We ran HSE on CdZnSi$_{2}$P$_{4}$ (#82) and found that its calculated band gap is 2.13 eV.